Simulation summary

Calculations on the Cr₃C(010)/Be₂C(111) interface with r²SCAN+rVV10 yield a shortest interfacial contact distance of 2.15 Å and an interfacial dipole shift of 1.74 eV.

With r²SCAN+rVV10, we obtain for the ZrSi₂(001)/PtO₂(010) interface a shortest interfacial contact distance of 1.62 Å and an interfacial dipole shift of -2.73 eV.

With r²SCAN+rVV10, we obtain for P4/nmm SnO(001) on Pm-3m PbTiO3(100) a work of separation W_sep of 0.587 J/m2, a shortest interfacial contact distance of 3.02 Å and an interfacial dipole shift of -0.958 eV.

Calculations on GdAlO₃(100)/cubic GeTe(110) with r²SCAN+rVV10 with HSE06 band edges (remark: 4f levels left out) yield a VBO (GdAlO₃ − GeTe) of -4.12 eV and a CBO (GdAlO₃ − GeTe) of 2.43 eV.

With HSE06 with r²SCAN's spin-orbit shift, we obtain for the InOBr/WSi₂N₄ vdW heterojunction a calculated energy gap of WSi₂N₄ of 2.73 eV and a calculated energy gap of InOBr of 3.65 eV.

Calculations on the BiOBr(001)/SnO(001) interface with r²SCAN+rVV10 yield a work of separation W_sep of 0.322 J/m2, a shortest interfacial contact distance of 3.90 Å and an interfacial dipole shift of -0.0874 eV.

With r²SCAN+rVV10, we obtain for the TaS₂(0001)/Ca₂V₂O₇(001) interface (remark: this method failed a lab check: work of separation) a work of separation W_sep of 0.348 J/m2.

Calculations on the LaN(100)/CdZnTe₂(100) [zincblende (110)] interface with r²SCAN+rVV10 yield a work of separation W_sep of 0.671 J/m2, a shortest interfacial contact distance of 2.23 Å and an interfacial dipole shift of -1.78 eV.

With r²SCAN+rVV10, we obtain for the WSi₂(001)/cubic LaAlO₃(110) interface (remark: this method failed a lab check: work of separation) a work of separation W_sep of 1.86 J/m2.

With r²SCAN+rVV10, we obtain for the CoSi(110)/BP(110) interface a shortest interfacial contact distance of 1.93 Å and an interfacial dipole shift of -0.306 eV.

Calculations on the CuBr(110)/CuInSe₂(110) interface with r²SCAN+rVV10 yield a work of separation W_sep of 0.663 J/m2, a shortest interfacial contact distance of 2.32 Å and an interfacial dipole shift of 0.00440 eV.

Calculations on HfTe₃(001) on top of hexagonal CdSe(112̄0) with r²SCAN+rVV10 with HSE06 band edges (remark: this method failed a lab check: a barrier's change between two metals on one substrate) yield an n-type Schottky barrier height of 0.462 eV and a p-type Schottky barrier height of 0.995 eV.

With r²SCAN with HSE06 band edges, we obtain for PtSr on amorphous SiO2 (remark: a learned potential made the glass; doubtful) a p-type Schottky barrier height of 6.18 eV.

Calculations on the Te₂SO₇(110)/SnO₂(101) interface with r²SCAN+rVV10 yield a work of separation W_sep of 1.18 J/m2, a shortest interfacial contact distance of 2.02 Å and an interfacial dipole shift of 0.105 eV.

Calculations on CuPd(110) on SiO2(100) (rutile structure) with r²SCAN+rVV10 (remark: this method failed a lab check: a work of adhesion's change between two substrates) yield a work of separation W_sep of 0.430 J/m2, a work of adhesion (lesser of the work of separation and twice the metal surface energy) of 0.429 J/m2 and an equilibrium contact angle of 141 °.

Calculations on BP(110)/cubic CdSe(110) with r²SCAN+rVV10 with HSE06 band edges yield a VBO (BP − CdSe) of 0.532 eV and a CBO (BP − CdSe) of 1.09 eV.

With r²SCAN+rVV10, we obtain for the TiN(100)/InSbS₃(001) interface a shortest interfacial contact distance of 2.50 Å and an interfacial dipole shift of -1.64 eV.

With r²SCAN+rVV10 with HSE06 band edges, we obtain for F-43m BeSe(110) on R-3c LaAlO3(11-20) a VBO (BeSe − LaAlO₃) of 3.12 eV and a CBO (BeSe − LaAlO₃) of 1.22 eV.

With r²SCAN, we obtain for a film of LaSi on Ge(100) an interface energy per unit area of -0.271 J/m2.

With r²SCAN+rVV10, we obtain for a (111)-oriented surface of Cl1 Cu2 Te1 [I4̄2d] a surface formation energy of 0.23 J/m2.

With r²SCAN+rVV10 with HSE06 band edges, we obtain for Ti(0001) on top of Ba₄Sb₂O(001) (remark: this method failed a lab check: a barrier's change between two metals on one substrate) an n-type Schottky barrier height of -0.000222 eV and a p-type Schottky barrier height of 0.956 eV.

Calculations on the Ni(111)–CuAlO₂(011̄2) interface with r²SCAN+rVV10 yield an interface distance d_int of 2.00 Å.

With r²SCAN+rVV10, we obtain for the LaNbO₄(110)/SrZn₂P₂(101̄1) interface, coincidence cell 2 a work of separation W_sep of 0.726 J/m2, a shortest interfacial contact distance of 2.09 Å and an interfacial dipole shift of -1.91 eV.

With r²SCAN+rVV10, we obtain for the orthorhombic CsPbBr₃(010)/NaBr(100) interface a work of separation W_sep of 0.379 J/m2, a shortest interfacial contact distance of 2.96 Å and an interfacial dipole shift of 0.146 eV.